DFT results

According to diode avalanche simulation with ionisation coefficients from HSE06-matched PBE bands and PBE phonons, a 1 µm In2AsP film with a doping density of 2 × 10^15 cm^-3 has a reverse breakdown voltage VBR of 37.1 V.
According to VASP (PBE), 10 µm of 3C-Al3GaN4, doped to 5e16 cm⁻³ has a reverse breakdown voltage VBR of 573 V, a log10(J_tunnel) at VBR of -5.68 A/cm², a field for an electron ionization rate of 10⁴ cm⁻¹ of 3.57 MV/cm, an electron drift velocity vd at breakdown of 0.897 10⁷ cm/s and an ionization threshold energy of holes of 4.02 eV.
At the VASP (mBJ) level, a 1 µm thick InP layer with a doping concentration of 3 × 10¹⁶ cm⁻³ shows a reverse breakdown voltage VBR of 46.0 V, a log10(J_tunnel) at VBR of -13.3 A/cm², an electron ionisation threshold energy of 3.29 eV, an electron drift velocity vd at breakdown of 0.533 10⁷ cm/s and a field for a hole ionization rate of 10⁴ cm⁻¹ of 0.437 MV/cm.
According to diode avalanche simulation with ionisation coefficients from HSE06-matched PBE bands and PBE phonons, a 1 µm GaAs film with a doping density of 1 × 10^15 cm^-3 has a reverse breakdown voltage VBR of 30.7 V.
At the PBE bands corrected to HSE06 with PBE electron-phonon scattering, in energy-diffusion and device equations level, 2H-AlN with a thickness of 5 µm and a doping density of 3 × 10¹⁶ cm⁻³ shows a reverse breakdown voltage VBR of 2810 V and a peak electric field at breakdown of 7.24 MV/cm.
According to VASP (mBJ), a 1.15 µm AlIn3P4 film with a doping density of 1 × 10^15 cm^-3 has a reverse breakdown voltage VBR of 74.0 V and an electron ionisation threshold energy of 3.37 eV.
According to VASP (PBE), a 10-µm-thick zinc-blende GaN drift layer with a doping concentration of 7×10¹⁵ cm⁻³ has a reverse breakdown voltage VBR of 738 V, a log10(J_tunnel) at VBR of -4.55 A/cm², an electron drift velocity vd at breakdown of 1.21 10⁷ cm/s and an ionization threshold energy of holes of 2.93 eV.
According to VASP (PBE), a 20 µm thick 2H-BP layer with a doping concentration of 2 × 10¹⁵ cm⁻³ has a reverse breakdown voltage VBR of 843 V, a peak electric field at breakdown of 0.822 MV/cm and a field for an electron ionization rate of 10⁴ cm⁻¹ of 1.13 MV/cm.
At the Quantum ESPRESSO (PBE) level, 20 µm of 3C-GaN, doped to 2e15 cm⁻³ shows a reverse breakdown voltage VBR of 1440 V, a log10(J_tunnel) at VBR of -6.30 A/cm², an electron drift velocity vd at breakdown of 1.38 10⁷ cm/s and an ionization threshold energy of holes of 2.80 eV.
According to diode avalanche simulation with ionisation coefficients from HSE06-matched PBE bands and PBE phonons, a 0.96 µm Al2AsSb film with a doping density of 1 × 10^15 cm^-3 has a reverse breakdown voltage VBR of 39.1 V.
According to VASP (mBJ), a 20 µm thick 2H-Al3GaN4 layer with a doping concentration of 4 × 10¹⁵ cm⁻³ has a reverse breakdown voltage VBR of 11000 V, a peak electric field at breakdown of 6.37 MV/cm, a log10(J_tunnel) at VBR of -8.51 A/cm², a field for an electron ionization rate of 10⁴ cm⁻¹ of 6.60 MV/cm and an electron drift velocity vd at breakdown of 0.695 10⁷ cm/s.
According to Quantum ESPRESSO (PBE), a 20-µm-thick zinc-blende BN drift layer with a doping concentration of 5×10¹⁵ cm⁻³ has a reverse breakdown voltage VBR of 5310 V, a field for an electron ionization rate of 10⁴ cm⁻¹ of 7.22 MV/cm and an ionization threshold energy of holes of 6.37 eV.